First-principles data

Crystal; Symmetry; System; Method; Average outward relaxation of the first-neighbor shell around the defect [Å]; Largest atomic shift in the host crystal [Å]
FeInO3; P63/mmc, No. 194; neutral iron-on-indium antisite, 30-atom simulation cell; DFT (LDA); -0.219; 0.222
HfSi6Ta2; C222, No. 21; neutral tantalum-site vacancy, 36-atom simulation cell; DFT-r2SCAN; -0.056; 0.144
ordered Si0.5Ge0.5; P3m1, No. 156; neutral germanium-site vacancy (site 1 of 4), 32-atom simulation cell; DFT-PBEsol; -0.177; 0.225
In3GaAl2N6; P3m1; neutral N vacancy (next to 4 Al), 36-atom cell; DFT-PBE; 0.108; 0.177